Calculated properties

crystal, system, method, remark, total electron-impact ionization cross section at 200 eV [Å²], total electron-impact ionization cross section at 500 eV [Å²], total electron-impact ionization cross section at 1000 eV [Å²]
gaseous NbF5(NCMe), name: (acetonitrile)pentafluoroniobium, binary-encounter-Bethe (BEB) theory on Hartree-Fock orbitals with an ωB97M-V threshold, not checked against measurements; its ionization threshold is unsure, 11.9, 7.78, 4.94